HSE06-D3(BJ)//r²SCAN+rVV10 gives the etch step (*Si)2(*SiH)SiF + H2O(g) → (*Si)2SiF(OH) + *SiH2 (H2O breaking the Si-Si dimer bond) on Si(100)-(2×1) surface with every surface dimer terminated by one H per atom (in-plane supercell area: 1.18 nm2) (remark: not checked against measurements) a ΔE_ads before reaction (negative if bound) of -0.24 eV and a reaction energy referenced to the separated reactants of -0.99 eV.
rev-vdW-DF2//r²SCAN+rVV10 gives the reaction O-Hf(MeCp)2(OMe)* + NH3 → O-Hf(MeCp)2(NH2)* + MeOH (co-reactant's ligand exchange; following O-H* + Hf(MeCp)2Me(OMe) → O-Hf(MeCp)2(OMe)* + CH4; the grafted Hf is bonded to one O of the surface) on α-cristobalite SiO₂(101) with single silanols (one OH per surface Si) at 4.9 per nm² (1.63 nm² simulation cell) (remark: not checked against measurements) an adsorption energy of the reactant before it reacts (negative values mean binding) of -0.50 eV, an E_rxn (separated products vs. separated reactants) of 0.73 eV, an energy of the separated products relative to the separated reactants, at the best site found of 0.66 eV, a reaction energy from separated reactants to adsorbed products, before desorption of 0.15 eV and a desorption energy of the gas-phase product of 0.58 eV.